First-principles data

Task: estimate the r²SCAN+rVV10 result for a supported Sb_3 cluster on bare NiAl(110) (lowest-energy 2D structure, lying flat).
Answer: shortest Sb-Sb bond length in the cluster 3.09 Å, nearest-neighbor distance to a surface Ni atom 2.55 Å, cluster net charge from Bader analysis -0.87 e, net Hirshfeld spin moment of the cluster 0.0 μ_B and E_adh, frozen free-cluster reference (positive = bound) 8.84 eV

Task: estimate the PBEsol on r²SCAN geometries result for vacancy-mediated Zn diffusion in Al3Ni2 in No. 164 (occupying the Ni lattice site, associated with a missing Ni atom) (remark: not checked against measurements).
Answer: solute–vacancy binding energy (positive = attractive) 0.11 eV

Task: estimate the harmonic transition-state theory on r²SCAN+rVV10//rev-vdW-DF2 result for H2* dissociation to 2 H* on CH2CHCH2/Rh(211) at a coverage of 2.8 CH2CHCH2/nm² (supercell area of 1.07 nm²) (remark: the same calculation in rev-vdW-DF2 missed its lab check on clean surfaces' barriers; the barrier may be too high, as the path starts above the reactants' lowest state; the slab's lower magnetic state isn't used).
Answer: log10 of the reverse rate coefficient in s⁻¹ per surface site at 300 °C, for unit coverages of the reacting species 6.8 and log10 of the unblocked reaction probability per gas-surface encounter at 300 °C (no blocking by the layer) 0.0

Task: estimate the RPBE//r²SCAN+rVV10 result for the reaction Cl* + SiH3* → SiH3Cl (ligand's removal by a reducing agent's fragment; following SiH3Cl → SiH3* + Cl*; the grafted Si is bonded to four Ta of the surface) on Ta(110) surface, no adsorbates or surface termination groups (1.23 nm² supercell) (remark: not checked against measurements).
Answer: ΔE to the non-interacting products (reaction energy) 2.73 eV

Q: What does r²SCAN give for a Mo-on-Mg substitution in MgSe4Zn3 in No. 215 (ordered alloy)?
A: The molybdenum Bader net charge at a total defect charge of +2 is 1.30 e, the molybdenum Bader net charge at a total defect charge of +1 is 1.19 e, the molybdenum Bader net charge at a total defect charge of 0 is 0.99 e and the molybdenum Bader net charge at a total defect charge of -1 is 0.68 e.

Q: What does r²SCAN+rVV10 give for the reaction Si3H8(g) + H* → Si2H5* + SiH4(g) (exchange with a surface group; the molecule's Si atom gives one of its own H atoms to the leaving group, and takes the surface's) at a surface Sn atom next to Ge on H-covered Ge(001)-2×1 (2.56 nm² cell)?
A: The ν_i(TS), lower bound is 112 cm^-1.

Q: What does PBE0-D3(BJ)//ωB97X-D3(BJ) give for the gas-phase oxidative addition Ir(EtCp)(CO) + NH3 → IrH(EtCp)(NH2)(CO) (remark: the same calculation in ωB97M-V missed its lab check on activation energies; strong spin-orbit coupling is left out)?
A: The ΔH‡(298 K) relative to separated reactants on the singlet surface is -48.3 kJ/mol.

Q: What does RPBE + harmonic transition-state theory on rescaled rev-vdW-DF2 geometries and vibrations give for outward diffusion of N at the Si-terminated MnP-type RhSi(011) surface (axes b < a < c, the most weakly bound atom of an adsorbed layer of 5.1 N atoms/nm² (4 per cell), with the others left on the surface, from its most stable site up to 2.15 Å deep to that on the surface) (remark: not checked against measurements; the saddle leads to a state with another adatom moved)?
A: The lg(k/s⁻¹) at 200 °C is 3.0, the lg(k/s⁻¹) at 300 °C is 4.8 and the lg(k/s⁻¹) at 400 °C is 6.1.